With MACE-MPA-0 (machine-learned potential), we obtain for Sc2InTe (R3m) a stiffness matrix element C44 of 42.11 GPa, a Poisson's ratio ν$_H$ in the Hill approximation of 0.295, a longitudinal sound velocity v$_l$ (polycrystalline) of 4.127 km s⁻¹, a v$_t$ (polycrystal) of 2.226 km s⁻¹ and a θ$_D$^el of 251.5 K.
With PET-MAD-S 1.6 (machine-learned potential), we obtain for tetragonal indium gallium aluminum antimonide In$_2$GaAlSb$_4$ (I-42m, #121) a stiffness matrix element C44 of 30.73 GPa, a Poisson's ratio ν$_H$ in the Hill approximation of 0.280, an empirically estimated Vickers hardness of 3.501 GPa, a longitudinal sound velocity v$_l$ (polycrystalline) of 3.795 km s⁻¹, a v$_t$ (polycrystal) of 2.097 km s⁻¹ and a θ$_D$^el of 219.1 K.
With MACE-MPA-0 (machine-learned potential), we obtain for tetragonal LaZnGa$_3$ intermetallic (I-4m2, #119) a stiffness matrix element C44 of 34.14 GPa, a Poisson's ratio ν$_H$ in the Hill approximation of 0.284, a longitudinal sound velocity v$_l$ (polycrystalline) of 4.104 km s⁻¹, a v$_t$ (polycrystal) of 2.255 km s⁻¹ and a θ$_D$^el of 274.8 K.
Calculations on CaZrP2O8 (P-3m1) with SevenNet-0 (machine-learned potential) yield a stiffness matrix element C44 of 34.78 GPa, a Poisson's ratio ν$_H$ in the Hill approximation of 0.292, a longitudinal sound velocity v$_l$ (polycrystalline) of 5.829 km s⁻¹, a v$_t$ (polycrystal) of 3.157 km s⁻¹ and a θ$_D$^el of 437.6 K.
Calculations on tetragonal lithium tantalum nitride LiTaN$_2$ (I-42d, #122) with PET-MAD-S 1.6+D3(BJ) (machine-learned potential) yield a stiffness matrix element C44 of 57.56 GPa, a Poisson's ratio ν$_H$ in the Hill approximation of 0.284, a longitudinal sound velocity v$_l$ (polycrystalline) of 4.566 km s⁻¹, a v$_t$ (polycrystal) of 2.509 km s⁻¹ and a θ$_D$^el of 354.9 K.
Calculations on rhombohedral Pb$_3$Sn$_2$Se$_2$Te$_3$ (R3m, #160) with PET-OMAD-S (machine-learned potential) yield a stiffness matrix element C44 of 43.32 GPa, a Poisson's ratio ν$_H$ in the Hill approximation of 0.275, a longitudinal sound velocity v$_l$ (polycrystalline) of 3.126 km s⁻¹, a v$_t$ (polycrystal) of 1.742 km s⁻¹ and a θ$_D$^el of 184.9 K.
With PET-MAD-S 1.6 (machine-learned potential), we obtain for trigonal titanium tungsten aluminum carbide Ti$_3$W$_3$Al$_2$C$_4$ (P3m1, #156) a stiffness matrix element C44 of 146.3 GPa, a Poisson's ratio ν$_H$ in the Hill approximation of 0.244, a longitudinal sound velocity v$_l$ (polycrystalline) of 6.267 km s⁻¹, a v$_t$ (polycrystal) of 3.646 km s⁻¹ and a θ$_D$^el of 521.8 K.
With MACE-MPA-0+D3(BJ) (machine-learned potential), we obtain for KBe4As3 (P4/mmm) a stiffness matrix element C44 of 33.78 GPa, a Poisson's ratio ν$_H$ in the Hill approximation of 0.271, a longitudinal sound velocity v$_l$ (polycrystalline) of 5.485 km s⁻¹, a v$_t$ (polycrystal) of 3.075 km s⁻¹ and a θ$_D$^el of 400.4 K.
Calculations on AgHg2InSe4 (I-42m) with SevenNet-l3i5 (machine-learned potential) yield a stiffness matrix element C44 of 18.19 GPa, a Poisson's ratio ν$_H$ in the Hill approximation of 0.365, a longitudinal sound velocity v$_l$ (polycrystalline) of 3.029 km s⁻¹, a v$_t$ (polycrystal) of 1.397 km s⁻¹ and a θ$_D$^el of 150.8 K.
Calculations on trigonal Al$_8$N$_5$P$_3$ (P3m1, #156) with PET-OMat-S (machine-learned potential) yield a stiffness matrix element C44 of 40.15 GPa, a Poisson's ratio ν$_H$ in the Hill approximation of 0.308, an empirically estimated Vickers hardness of 8.147 GPa, a longitudinal sound velocity v$_l$ (polycrystalline) of 8.273 km s⁻¹, a v$_t$ (polycrystal) of 4.354 km s⁻¹ and a θ$_D$^el of 604.1 K.
Calculations on rhombohedral Al$_2$B$_4$N$_5$P (R3, #146) with PET-OMAD-S (machine-learned potential) yield a stiffness matrix element C44 of 81.29 GPa, a Poisson's ratio ν$_H$ in the Hill approximation of 0.253, a longitudinal sound velocity v$_l$ (polycrystalline) of 10.86 km s⁻¹, a v$_t$ (polycrystal) of 6.244 km s⁻¹ and a θ$_D$^el of 1000 K.
With EAM (force field), we obtain for tetragonal MgTi$_2$Pd$_3$ intermetallic (P4/mmm, #123) (remark: doubtful: it relaxed to a cell whose proportions differ from the given one's by over 8%) a stiffness matrix element C44 of 48.83 GPa, a Poisson's ratio ν$_H$ in the Hill approximation of 0.371, a longitudinal sound velocity v$_l$ (polycrystalline) of 4.588 km s⁻¹, a v$_t$ (polycrystal) of 2.079 km s⁻¹ and a θ$_D$^el of 270.6 K.
Calculations on tetragonal Zr$_2$Rh$_2$AsP (P-4m2, #115) with SevenNet-0 (machine-learned potential) yield a stiffness matrix element C44 of 7.86 GPa, a Poisson's ratio ν$_H$ in the Hill approximation of 0.462, a longitudinal sound velocity v$_l$ (polycrystalline) of 4.670 km s⁻¹, a v$_t$ (polycrystal) of 1.246 km s⁻¹ and a θ$_D$^el of 159.7 K.
With DFT (PBEsol), we obtain for In8PAs5Sb2 (R3m) a stiffness matrix element C44 of 21.64 GPa, a Poisson's ratio ν$_H$ in the Hill approximation of 0.302, an empirically estimated Vickers hardness of 3.601 GPa, a longitudinal sound velocity v$_l$ (polycrystalline) of 3.900 km s⁻¹, a v$_t$ (polycrystal) of 2.076 km s⁻¹ and a θ$_D$^el of 223.7 K.
With DFT (PBEsol), we obtain for trigonal Cd$_2$HgSe$_2$Te (P3m1, #156) a stiffness matrix element C44 of 12.38 GPa, a Poisson's ratio ν$_H$ in the Hill approximation of 0.366, a longitudinal sound velocity v$_l$ (polycrystalline) of 3.203 km s⁻¹, a v$_t$ (polycrystal) of 1.471 km s⁻¹ and a θ$_D$^el of 158.2 K.
Calculations on tetragonal GaAl$_2$PAs$_2$ (I-4m2, #119) with PET-MAD-S 1.6 (machine-learned potential) yield a stiffness matrix element C44 of 54.69 GPa, a Poisson's ratio ν$_H$ in the Hill approximation of 0.248, an empirically estimated Vickers hardness of 6.362 GPa, a longitudinal sound velocity v$_l$ (polycrystalline) of 5.742 km s⁻¹, a v$_t$ (polycrystal) of 3.323 km s⁻¹ and a θ$_D$^el of 391.4 K.